Simulation summary

Ga2SSe, ultrathin sheet | GGA-PBE | E_vac − E_CBM: 3.74 eV
orthorhombic GeRuS(100) surface in #31, film 5.9 angstroms in thickness | PET-OMat-S (machine-learned potential) | surface energy: 1.23 J m⁻²
MnPS3, ultrathin sheet | BLYP (remark: not the ground state) | net magnetic moment μ: 0.92 μB/atom
orthorhombic GeO4Sn(010) surface in #65, film 9.8 angstroms in thickness | r²SCAN | ionization potential: 7.48 eV
TaTi3Zn2Si2 in Fmm2 | MACE-MPA-0 (machine-learned potential) | E_form: -0.37 eV/atom
orthorhombic MoN2W(100) surface in #44, film 7.1 angstroms in thickness | rev-vdW-DF2 (remark: doubtful: it includes the strain energy of another functional's geometry) | surface energy: 2.31 J m⁻²
tetragonal MgPb2SeTe2(110) surface in #107, film 9.4 angstroms in thickness | GGA-PBE | surface energy: 0.19 J m⁻²
Al2CoIr, (110)-oriented film, around 8 Å in thickness | GGA-PBEsol | density of states N(E) averaged over approximately E_F ± 0.2 eV: 0.621 states/eV per atom